First-principles data

Crystal	Case	Theory	Remark	Result
freestanding HfO2 membrane with (211) faces and 5 cation layers, derived from the antipolar orthorhombic Pbca polymorph	indexed with a = 10.0 Å, b = 5.2 Å, c = 5.0 Å, clean slab biaxially strained by +3%	one-shot HSE06 on r2SCAN+rVV10 orbitals and geometries	not checked against measurements; it may have no barrier to the lower form; only metastable	surface energy σ (mean of both faces, relative to the equally strained crystal) 1.3 J m⁻²; energy relative to the unstrained bulk monoclinic (P21/c) phase 519.7 meV per cation
interstitial H near the interface of SiO2 on Si0.75Ge0.25(110) strained to Si	9.4 Å into the Si0.75Ge0.25 from interface 2, bonded to 1 Ge + 1 Si at charge +1, bonded to 1 Si at charge -1	HISS	one site in one model; includes a wider rearrangement of the stack; its depth differs with its charge; the same calculation in HSE06 missed its lab check	effective electron correlation energy, U_eff, of the defect in charge state 0 -0.36 eV